* low-density a-InGaZnO4 (ρ = 4.75 g/cm³), O atom (bonded to 2 In and 1 Zn; 3.59 Å from the defect) at interstitial H (charge -1; as a hydroxyl; nearest metals In at 2.5 Å, Zn at 2.5 Å, In at 2.8 Å, Ga at 2.9 Å and In at 3.0 Å): LAK on r²SCAN geometries (remark: such values missed their lab check; a learned potential made the glass; metals trap two of the electrons, and in HSE06 such forms are almost never as stable as charge +1) oxygen-17 quadrupolar coupling C_Q 5.13 MHz